{"formula": "1T-HfSe2", "sg": "P-3m1", "case": "carriers: holes", "xc": "PBEsol, with the gap widened to HSE06's", "electronic dielectric constant with a scissor shift to the HSE06 band gap": 11.5, "total (electronic + ionic) dielectric constant with the gap shifted to that of HSE06": 51.6}